We ran a collision-limit estimate on ωB97M(2)//PBE0-D3(BJ) on the gas-phase reaction Hf(SiH3)(NMe2)3 → Hf(SiH3)(NMe2)2 + NMe2 (remark: not checked against measurements) and found that its log10 of the upper-bound first-order rate constant (s⁻¹) in the high-pressure limit at 200 °C is -26.9, its log10 of the upper-bound first-order rate constant (s⁻¹) in the high-pressure limit at 300 °C is -18.6 and its log10 of the upper-bound first-order rate constant (s⁻¹) in the high-pressure limit at 400 °C is -12.7.
We ran r2SCAN on an O atom (bonded to 2 Ga and 1 Zn; 2.92 Å from the defect) at an O vacancy holding two H (charge 0; as two H on metals; the missing O was bonded to 3 Ga; nearest metals Ga at 1.9 Å, Ga at 2.0 Å, Ga at 2.4 Å, Ga at 3.3 Å and Ga at 3.4 Å) in Ga-Zn-O in the amorphous phase (Ga:Zn at. ratio 2:1) (remark: not checked against measurements; a learned potential made the glass; with the core hole its sign may differ) and found that its O 1s binding energy shift in the initial-state approximation, relative to the O mean in the pristine film is 0.19 eV and its initial-state O 1s core-level shift (CLS) from the same atom's binding energy in the pristine structure is -0.13 eV.
When SiH3SiH adsorbed on Si-terminated HfSi(210) (axes b < c < a) is calculated with r2SCAN+rVV10//rev-vdW-DF2 (remark: the same calculation in rev-vdW-DF2 missed its lab check; an adsorbate has partly split), the ΔE$_{form}$ (ref. SiH$_{4}$(g) and H$_{2}$(g)) is -1.33 eV.
When SiH$_{2}$Cl* → SiHCl* + H* on Si-terminated TiSi(210) (b < c < a) is calculated with rev-vdW-DF2, the d(Si–H) at the transition state for the bond being cleaved is 2.03 angstrom, the ν‡ (magnitude of the imaginary frequency, fixed slab) is 702 cm^-1, the net charge on the adsorbate at the saddle point (Bader partitioning) is -0.68 e and the zero-point vibrational energy correction to the forward reaction barrier is -0.08 eV.
When Pb on C's site in 4H-SiC in P63mc (on the 2b site with 4 Si neighbours at a mean 1.88 Å) is calculated with r2SCAN with HSE06 band edges, the ZPL energy for electron capture by the +1 charge state is 1.87 eV, the lattice relaxation energy for electron capture by the +1 charge state is 0.35 eV, the mean energy of the phonons coupled to electron capture by a center of charge +1 is 82 meV, the lower bound on the Huang–Rhys factor S for electron capture in charge state +1 is 4.2, the classical barrier height E$_{b}$ for radiationless electron capture at defect charge +1 is 1.67 eV and the 300 K emission peak width (FWHM) for capture of a CBM electron by the +1 charge state is 0.41 eV.
When Ta$_{4}$N$_{5}$ in I4/m (r2SCAN-relaxed structure) is calculated with r2SCAN + Boltzmann transport with a constant mean free path (remark: this method missed its lab check; so anisotropic that a polycrystal's value can lie far from the mean), the effective carrier density derived from the magnitude of the averaged Hall coefficient at 295 K is 1.00 ×10²² cm⁻³.
We ran binary-encounter-Bethe (BEB) theory on Hartree-Fock orbitals with an ωB97M-V threshold on gaseous Cu(OAc) (name: (acetato)copper) (remark: not checked against measurements; its ionization threshold is unsure; Hartree-Fock's electronic state may differ from DFT's) and found that its electron collisional ionisation rate coefficient in a Maxwellian plasma with kT_e = 2 eV is 1.7e-16 m³/s, its electron collisional ionisation rate coefficient in a Maxwellian plasma with kT_e = 3 eV is 1.4e-15 m³/s, its electron collisional ionisation rate coefficient in a Maxwellian plasma with kT_e = 5 eV is 9.9e-15 m³/s and its electron collisional ionisation rate coefficient in a Maxwellian plasma with kT_e = 10 eV is 5.7e-14 m³/s.
We ran HISS on a vacancy of Zn in InGaZnO4 in P2/m (with its cations ordered, net spin 1 μB at charge -1 and 0 μB at charge -2) (remark: one charge is never the lowest (negative U); such barriers missed their lab check, and real ones can be far lower) and found that its ΔE$_{b}$ for electron capture, q = -1 (classical, from potential energy curves along the configuration coordinate) is 0.20 eV, its Marcus barrier height for electron trapping at the defect with charge -1 is 0.25 eV and its hole capture barrier from Marcus theory (initial charge state -2) is 0.03 eV.
When a surface Ru atom (bonded to 6 Al and 4 Ru, and to Br of the adsorbate; 0.1 Å above the adsorbate-free surface's top heavy atom) beside intact adsorbed HBr on clean RuAl(110) slab (adsorbate coverage of 1.00 per nm²) is calculated with r2SCAN ΔSCF on r2SCAN+rVV10 geometries (remark: its lab check passed, but had no case like this; at best metastable, as a reacted form is lower), the Ru 3d5/2 binding energy shift relative to the substrate peak is 0.07 eV, the Ru 3d5/2 XPS shift due to initial-state effects, measured from the substrate's own peak is 0.18 eV and the final-state (screening) contribution to the Ru 3d5/2 binding energy shift from the substrate line is -0.11 eV.
We ran r2SCAN on the CsCl-type ScAl 1/2[1 $\bar{1}$ 1](1 1 0) antiphase boundary and found that its V$_{xs}$/A is 0.24 angstrom, its nearest-neighbor Al-Al distance (shortest) is 2.70 angstrom, its smallest distance between an aluminum atom and any scandium atom is 2.89 angstrom and its nearest-neighbor Sc-Sc distance (shortest) is 3.14 angstrom.
When the saddle point for the gas-phase MoO$_{2}$I$_{2}$ + CH$_{3}$OH → MoO(CH$_{3}$O)(OH)I$_{2}$ addition (singlet pathway) is calculated with ωB97X-D3(BJ), the bond-breaking H···O distance is 1.25 angstrom, the Mayer bond order (MBO) of the H–O bond being broken is 0.37, the distance between the Mo and O atoms of the bond being made is 2.10 angstrom, the BO_Mayer(Mo–O) of the forming bond is 0.57, the distance between the H and O atoms of the bond being made is 1.17 angstrom and the BO_Mayer(H–O) of the forming bond is 0.53.
When an O atom (bonded to 3 Ga at 1.88 to 1.91 Å) in amorphous Ga$_{2}$O$_{3}$ (a-Ga$_{2}$O$_{3}$) (quenched, defect-free, sample ID 2) is calculated with r2SCAN (remark: such values missed their lab check; a learned potential made the glass), the ¹⁷O quadrupole coupling C_Q (eQV_zz/h) is 4.91 MHz and the EFG asymmetry parameter η is 0.63.
We ran RPBE + harmonic transition-state theory on rescaled r2SCAN geometries and vibrations on interstitial P diffusion in nickel monosilicide in Pnma (in its stable configuration P displaces Ni and occupies its site, along [010], where diffusion is fastest, P2 pressure of 1 bar, dilute limit assumed, compound formation neglected) (remark: not checked against measurements; one saddle of the network is mostly a move of host atoms, with an assumed prefactor; reaching this path from the most stable site may cost more) and found that its log10 P (permeability in atoms/m/s, T = 100 °C) is -28.4, its log10 P (permeability in atoms/m/s, T = 400 °C) is -8.1 and its log10 P (permeability in atoms/m/s, T = 800 °C) is 1.5.
When the reaction CH4* → CH3* + H* on Si-terminated PtSi(011) (axes b < a < c) is calculated with r2SCAN+rVV10//rev-vdW-DF2 (remark: the same calculation in rev-vdW-DF2 missed its lab check), the reaction barrier measured from the adsorbed reactant is 1.14 eV and the E$_{TS}$ − E(gas-phase reactant) is 0.98 eV.
We ran ωB97M-V/SMD//B3LYP-D4 on the intermediate in the aqueous cleavage of the Si-H bond of SiHF2-H by F⁻ (3 further explicit waters, etchant at 1 mol/L, associative path; at this point: adduct) and found that its Wiberg bond order between the central Si and the leaving H is 0.85, its IAO partial charge of the central Si is 1.48 e and its leaving-hydrogen IAO charge is -0.24 e.
When Ge on Si's site next to S on Si's site in diamond cubic Si in Fd-3m (charge 0, atom: Ge with 3 Si at 2.35 to 2.37 Å and 1 S at 2.77 Å, part of the defect) is calculated with r2SCAN ΔSCF (remark: such values missed their lab check; one k-point can split like atoms by about 0.3 eV; less sure, as charge may have moved towards the hole), the Ge 2p BE shift referenced to the germanium-on-silicon defect with charge 0 is -0.50 eV and the final-state component of the Ge 2p CLS (vs. Ge_Si with q = 0) is -0.65 eV.
When P$_{O}$ in monoclinic hafnium(IV) oxide in P2$_{1}$/c (O site surrounded by 3 Hf atoms averaging 2.08 Å away, m$_{tot}$(q = 0) = 1 μB, m$_{tot}$(q = -1) = 0 μB) is calculated with DD-r2SCAN (remark: one charge is never the lowest (negative U)), the mass-weighted displacement ΔQ between charge states 0 and -1 is 2.19 amu^½ Å and the maximum atomic displacement between charge states 0 and -1 is 0.16 angstrom.
We ran r2SCAN + one-dimensional multiphonon theory with HSE06 coupling on P$_{O}$ in sapphire (aluminum(III) oxide) (total magnetization (μB): 0 for q = +3, 1 for q = +2, metastable minimum for q = +2) (remark: it has rearranged away from the named sites; one charge is never the lowest (negative U); other routes probably dominate; depends on where the coupling is taken; such values missed their lab check badly, and real capture can be far faster) and found that its σ$_{n}$(T = 300 K) for direct multiphonon capture of an electron at a defect of charge +3 is 3.8e-18 cm².
We ran HSE06 on r2SCAN geometries on a Zn atom (neighbours O at 1.93, 1.96, 2.03 and 2.06 Å; nearest metal Zn at 2.97 Å; 2.26 Å from the defect) at an O vacancy (charge +2; the missing O was bonded to 1 In, 1 Ga and 1 Zn; nearest metals Zn at 2.3 Å, Ga at 2.7 Å, In at 3.0 Å, In at 3.1 Å and Ga at 3.4 Å) in amorphous In-Ga-Zn oxide (In:Ga:Zn = 2:1:2) (remark: such values missed their lab check; a learned potential made the glass) and found that its ⁶⁷Zn quadrupole coupling C_Q (eQV_zz/h) is -21.7 MHz and its EFG asymmetry parameter η is 0.46.
We ran RPBE//rev-vdW-DF2 on SiH on CO-precovered Rh(111) (7.9 CO/nm²) (supercell area of 1.01 nm²) (remark: the same calculation in rev-vdW-DF2 missed its lab check on clean surfaces) and found that its ΔE$_{form}$ (ref. SiH$_{4}$(g) and H$_{2}$(g)) is -0.75 eV and its E$_{ads}$ − E$_{ads}$(clean surface), positive if weaker is 0.65 eV.
When interstitial oxygen in amorphous indium gallium zinc oxide (In:Ga:Zn = 5:1:6) (site of a peroxide dumbbell at defect charge 0, one O lying 1.88 Å from Ga and 1.98 Å from Zn, its partner 1.98 and 2.01 Å from two Zn atoms, Fermi level at E$_{C}$, half of one O$_{2}$ molecule as reference) is calculated with DD-PBE0 (remark: a learned potential made the glass; not checked against measurements, and a related check on crystals missed; one site in one model), the E$_{f}$ (q = 0) is 0.61 eV.
When the band of the O-H stretch of weakly hydrogen-bonded OH bonded to Al (the lower in wavenumber of 2 such; 5 modes per cell) on AlN(0001), with OH on three in four of the top Al atoms and H2O on the rest (1.0 nm² cell) is calculated with PBEsol (remark: the slab has an unscreened polarization field), the mean length of the bonds involved in the stretch is 0.981 angstrom.
When the reaction CH3CCH2* → CH3CCH* + H* on Al-terminated γ-TiAl(110) is calculated with harmonic transition-state theory on RPBE//rev-vdW-DF2, the 200 °C forward rate constant, log10(k/s⁻¹) is 10.9, the 300 °C forward rate constant, log10(k/s⁻¹) is 11.3, the 400 °C forward rate constant, log10(k/s⁻¹) is 11.6 and the base-10 logarithm of the per-site reverse rate constant in s⁻¹ at 300 °C and unit coverages is 4.3.
When the reaction B-O + H2O → B-OH + H-O of one molecule with one B-O bond in borosilicate glass (Si$_{30}$B$_{8}$O$_{72}$ model, Si:B = 15:4) (attack on B in one BO3 unit, breaking a representative 1.37 Å bond to the O that bridges 1 B and 1 Si at 130°) is calculated with r2SCAN+rVV10 (remark: not checked against measurements; the glass is a bond-switching model; other bonds change too), the energy of the pre-reaction complex relative to the gas-phase molecule and the bare glass is -0.56 eV.